When Ti2MnPt2CoAl2 (C222) (C222 order) is calculated with PET-OMat-S (machine-learned potential), the transverse speed of sound in a polycrystal is 2.720 km/s and the elastic Debye temperature is 376.8 K.